Simulation summary

crystal, space group, system, theory, remark, ionization potential [eV], measured
zinc-blende AlAs, F-43m, "(110) surface, 8.1 Å film", PBE, -, 5.4, AlAs (F-43m): ionisation energy = 6 eV
RbLiO, P63/mmc, "(11-20) surface, 6.8 Å film", LDA, -, 2.3, -
Sb6SSe4Te4, Cm, "2D sheet, 2-layer-thick film", rVV10, doubtful, 5.4, -
PbSnSe2 (100) surface, P4/nmm, 8.7 Å thick film, SCAN, -, 4.6, -
CsRbCl2, P-3m1, "(10-10) surface, 16.0 Å film", r2SCAN, -, 6.6, -
InGaO3, -, "(100)-oriented film, thickness ≈ 13 Å, indices referred to the ordered cell, Al substituted for the outermost In", PBEsol, -, 6.6, -
orthorhombic BaI2 (010) surface, Pnma, 8.2 Å thick film, PBE, -, 6.6, -
rhombohedral Sb2Te3, R-3m, "sheet, 2 layers", HSE06, -, 5.0, -